Simulation summary

crystal & case & functional & remark & wavenumber of the rigid-layer shear mode [cm⁻¹] & interlayer breathing mode frequency in the rigid-layer approximation [cm⁻¹] \\
\hline
antiparallel bilayer of GaS in AbbA BaaB stacking & registry given bottom first, anions in caps & optB86b-vdW & not checked against measurements & 15.6 & 31.4 \\
a parallel bilayer of SnS2 in AbC AbC stacking & sites lettered from the bottom, anions in capitals & rev-vdW-DF2 & not checked against measurements & 21.4 & 31.9 \\
antiparallel bilayer of BN in Ab Ba stacking & registry given bottom first, anions in caps & rev-vdW-DF2 & not checked against measurements & 33.5 & 85.3 \\
parallel bilayer PtS₂ with AbC BcA stacking & registry given bottom first, anions in caps & optB86b-vdW & not checked against measurements & 13.9 & 30.3 \\